We ran r2SCAN+rVV10 on the 197Au Mössbauer effect in monoclinic YAuTe2 (Cm) and found that its quadrupole splitting (Au) is 3.28 mm/s, its field gradient Vzz (Au) is 30.8 ×10²¹ V/m² and its field gradient's asymmetry (Au) is 0.15.
When the 197Au Mössbauer effect in orthorhombic MnAg2Au (Pmm2) is calculated with DFT (r2SCAN), the quadrupole splitting (Au) is -0.71 mm/s, the field gradient Vzz (Au) is -6.63 ×10²¹ V/m² and the field gradient's asymmetry (Au) is 0.31.
When monoclinic BiIrO4 (C2/c) is calculated with DFT (r2SCAN), the rms displacement at 298 K (O, a) is 0.080 Å, the rms displacement at 298 K (O, b) is 0.087 Å and the rms displacement at 298 K (O, c) is 0.079 Å.
We ran DFT (r2SCAN) on the 193Ir Mössbauer spectrum of CaIrP (P213) and found that its quadrupole splitting (Ir) is 4.55 mm/s, its field gradient Vzz (Ir) is 29.5 ×10²¹ V/m² and its field gradient's asymmetry (Ir) is 0.00.
We ran DFT (r2SCAN) on orthorhombic Sc7Au2Se2 (Imm2) and found that its field gradient Vzz (Au) is 21.7 ×10²¹ V/m², its field gradient's asymmetry (Au) is 0.52, its quadrupole coupling size (Au) is 287 MHz and its highest NQR line (Au) is 150 MHz.
We ran r2SCAN with HSE06 band edges on a Nb-on-Zr substitution in orthorhombic CaZrO3 (remark: further charges may be stable) and found that its transition level above valence band (+1/0) is 4.61 eV, its transition level below conduction band (+1/0) is 1.03 eV, its transition level above valence band (0/-1) is 4.92 eV, its transition level below conduction band (0/-1) is 0.72 eV, its transition level above valence band (-1/-2) is 5.38 eV and its transition level below conduction band (-1/-2) is 0.26 eV.
We ran DFT (r2SCAN) on Ca2IrCu3Ge4 (P-4m2) and found that its universal anisotropy index is 0.17.
We ran DFT (r2SCAN) on tetragonal CaCu2O4 (I41/a) and found that its hole polaron mass is 9.0 m_e.
When Cs4U3S10 (Cmcm) is calculated with r2SCAN+rVV10, the electrons per atom (filled shells, Cs 5p) is 6.0, the band centre from the valence band top (filled shells, Cs 5p) is -7.36 eV, the electrons per atom (filled shells, U 6d) is 2.8, the electrons per atom (filled shells, U 5f) is 2.8, the band centre from the valence band top (filled shells, U 5f) is -1.17 eV and the electrons per atom (filled shells, S 3p) is 4.5.
When monoclinic Tl2Hg2PaI6 (C2/m) is calculated with r2SCAN+rVV10, the field gradient Vzz (Hg) is -3.43 ×10²¹ V/m², the field gradient's asymmetry (Hg) is 0.84, the quadrupole coupling size (Hg) is 32.1 MHz and the highest NQR line (Hg) is 17.9 MHz.
We ran r2SCAN+rVV10 with HSE06 band edges on the bismuth triiodide (01-12)/BST50(110) [perovskite (100)] interface (remark: this method missed its lab check) and found that its conduction offset (film less substrate) is 0.24 eV.
When interstitial Ca in breyite (CaSiO3) (under the most favorable growth conditions for the defect) is calculated with r2SCAN with HSE06 band edges (remark: further charges may be stable), the formation energy with Fermi level at valence band top (charge +1) is 0.12 eV.
When cubic Sr6Al7O16 (I-43d) (temp. 600 K) is calculated with DFT (r2SCAN), the frequency below which heat is carried in 100 nm grains (50%) is 50 cm-1 and the frequency below which heat is carried in 100 nm grains (90%) is 133 cm-1.
When monoclinic CsRb2PuCl8 (P2/m) is calculated with r2SCAN+rVV10, the net moment is 0.00 μB per atom.
When interstitial Ag in Ag2Zn3F8 (C2/m) (in the growth that favours it most) is calculated with r2SCAN with HSE06 band edges, the formation energy with Fermi level in mid gap is 0.37 eV.
When p-type transport in monoclinic ordered Ba0.75Sr0.25MgF4 (Cm) is calculated with HSE06 with spin–orbit coupling (remark: The holes are so heavy that they may hop rather than move in bands, which the calculation assumes), the highest power factor over relaxation time (600 K) is 5.6 ×10¹⁰ W/(m K² s) and the highest power factor over relaxation time (900 K) is 6.2 ×10¹⁰ W/(m K² s).